ScB$_7$N$_8$ in Cmm2, #35 | PBE+D3(BJ) | mean atomic volume: 9.0 A^3/atom
luzonite Ga$_3$AlAs$_4$ | r2SCAN meta-GGA (remark: doubtful) | static ε$_r$: 12.6
CdCoO2 in R-3m | DFT (PBEsol) | D(E) averaged from about 0.2 eV below to about 0.2 eV above E$_F$: 0.953 states/eV per atom | mean magnitude of the group velocity on the Fermi surface: 0.984 10⁵ m/s | spin polarization near E$_F$: -98.12 % | highest spin moment of any atom: 2.490 Bohr magnetons
HfSnS3O in Cm, +3.6% uniaxial strain along [010], other dimensions held | HSE06@PBE | computed band-gap energy: 1.44 eV